DFT results

A substitutional Nb impurity at the Hf site next to a substitutional Sc impurity at the Hf site in m-hafnium dioxide (defect charge +1, electron spin 1/2, point symmetry ~C1) was studied in DD-PBE0 on HSE06 geometries, where its net spin on all the Hf atoms equals -0.03 electrons, its net spin on all the Nb atoms equals 0.00 electrons, its net spin on all the O atoms equals 1.04 electrons and its net spin on all the Sc atoms equals -0.01 electrons.